GGA-PBEsol run on perovskite SrSnO₃ (space group #62), Cr_Sn, substituted fraction x = 1/8 finished: total magnetic moment per cell = 2 μ_B, maximum site-projected spin moment = 1.715 μ_B
r²SCAN run on chalcopyrite CuBS₂, O_S, substituted fraction x = 1/16 finished: a-axis lattice constant = 5.003 Å, cell length c = 8.889 Å, average distance from the dopant site to its 2 nearest neighbors = 1.423 Å, relative change in volume per atom = -1.104 %
GGA-PBEsol run on Zr₂FePtSb₂ (space group #122) finished: cell volume per atom = 19.8 Å³/atom
r2SCAN+rVV10 run on Sr₂MnO₃Cl (space group #129), (100) surface, d_slab = 5.8 Å finished: computed electronic band gap = 0.19 eV
SevenNet-l3i5 (machine-learned potential) run on ZrNi₂In₅ (space group #139) finished: bulk modulus = 94 GPa
MVS run on delta-Pd₂Al₃, Zr_Al (6-fold site), x_Zr = 3.7% finished: near-Fermi-level density of states (DOS, window half-width ≈ 0.4 eV) = 0.235 states/eV per atom
HSE run on MgSnO₂ (space group #40), (010) surface, d_slab = 9.3 Å finished: ⟨d_NN⟩ = 2.012 Å, vertical distance between the film's topmost and bottommost nuclei = 7.514 Å, shortest interatomic distance = 1.947 Å
r²SCAN run on CuNiZn₂Ge (space group #10) finished: average distance between Ge and its 6 nearest neighbours = 2.398 Å